DFT results

formula & system & method & remark & per-cell infrared absorption intensity for light polarized normal to the surface [km/mol] \\
\hline
OH-terminated α-cristobalite SiO2(101) with 4.9 single Si-OH groups per nm² & band of the rock of CH3 bonded to O (2 modes per cell) at the reacting site after the step O-HfCl3* + MeOH → O-HfCl2(OMe)* + HCl (earlier: HfCl4 binds at O-H and loses Cl as HCl), 1.6 nm² cell & r2SCAN+rVV10 & not checked against measurements; the product may have lower forms & 1.8 \\